First-principles data

We ran r2SCAN meta-GGA on a neutral Ga vacancy in Hf19Os25Ga11 (I4) and found that its M_tot(with vacancy) − M_tot(pristine) is 0.00 Bohr magnetons.